Calculated properties

Formula; Space group; Case; Functional; E_strained − E_unstrained [meV per atom]; Average in-plane stress (tensile positive) [GPa]
BaCdOSe; P6_3mc; +1.5% isotropic strain within the (0001) plane; SevenNet-0 (machine-learned potential); 2.744; 1.095